DFT results

formula; symmetry; case; functional; defect formation enthalpy ΔH_f [eV]
Cr2B; I4/mcm; neutral B vacancy, B-rich; r2SCAN; 2.7